{"formula": "trigonal InGaAlAs3", "sg": "P3m1", "case": "neutral V_As defect (next to 3 Al and 1 In), 24-atom cell", "xc": "PBE0", "remark": "doubtful", "net spin moment of the cell [μB]": 0.500, "largest spin moment on one atom [μB]": 0.063}
{"formula": "trigonal ordered ZrSnS3.5Se0.5", "sg": "P3m1", "case": "Sb_Sn defect (site 1 of 2), 16.7% Sb", "xc": "PBE", "remark": "doubtful", "net spin moment of the cell [μB]": 0.125, "largest spin moment on one atom [μB]": 0.020}
{"formula": "cubic BaF2", "sg": "Fm-3m", "case": "neutral Li interstitial, 24-atom cell", "xc": "PBE", "remark": "doubtful", "net spin moment of the cell [μB]": 0.186, "largest spin moment on one atom [μB]": 0.004}
{"formula": "gallium monosulfide", "case": "As_S defect in a sheet, 1 in 18", "xc": "PBE", "remark": "doubtful", "net spin moment of the cell [μB]": 1}
{"formula": "Hf2ZrS5Se", "sg": "P3m1", "case": "As substituting for S (site 4 of 5), 1 in 20", "xc": "PBE+D3(BJ)", "remark": "doubtful", "net spin moment of the cell [μB]": 0.077, "largest spin moment on one atom [μB]": 0.012}
{"formula": "orthorhombic Ge2SiN4", "sg": "Imma", "case": "neutral V_Ge defect (4-fold site), 28-atom cell", "xc": "PBE+D3", "remark": "doubtful", "net spin moment of the cell [μB]": 0.154, "largest spin moment on one atom [μB]": 0.027}
{"formula": "tetragonal ordered SrZr0.5Ti0.5O3", "sg": "I4/m", "case": "neutral V_Sr defect, 40-atom cell", "xc": "r2SCAN", "net spin moment of the cell [μB]": 2, "largest spin moment on one atom [μB]": 0.108}
{"formula": "rhombohedral ordered InP0.25As0.75", "sg": "R3m", "case": "neutral V_In defect (site 4 of 4), 32-atom cell", "xc": "PBE", "remark": "doubtful", "net spin moment of the cell [μB]": 0.278, "largest spin moment on one atom [μB]": 0.047}